When a (110)-oriented surface of AgYCs₂F₆ (Fm3̄m) (10.0-Å-thick slab) is calculated with DFT-r2SCAN, the ionization potential (IP) is 6.0 eV.

When a (112̄0)-oriented surface of cadmium hafnate (CdHfO₃) (R3c) (5.5-Å-thick slab) is calculated with DFT-PBE, the computed Eg (direct) is 2.129 eV.